Calculated properties

At the r²SCAN+rVV10 level, HfTiPtS6 (P3m1) shows an orientationally averaged effective hole mass (harmonic average) of 1.032 mₑ.

At the r2SCAN level, rhombohedral ScAuO₂ (R3̄m) shows an orientationally averaged effective hole mass (harmonic average) of 0.414 mₑ.

According to optPBE-vdW, monoclinic YScCu₂Te₄ (P2/m) (remark: doubtful: the gap is so narrow that the bands may be inverted) has an orientationally averaged effective hole mass (harmonic average) of 0.295 mₑ.

At the rVV10 level, monoclinic ScSb₃Se₃Te₃ (Pm) shows an orientationally averaged effective hole mass (harmonic average) of 0.207 mₑ, a G_Hill of 19.23 GPa, an isotropic Young's modulus in the Voigt–Reuss–Hill (VRH) scheme of 48.33 GPa and a ν_VRH of 0.257.